First-principles data

Q: What does optB88-vdW//rev-vdW-DF2 give for the reaction Al(N(CH3)2)2(acac)* → Al(N(CH3)2)2* + acac* on Al/Cu-terminated η2-CuAl(001) (axes b < c < a) (acac: acetylacetonate) (remark: this method puts whole depositions too far uphill)?
A: The reaction energy E_rxn, non-interacting separate adsorbates is 0.29 eV.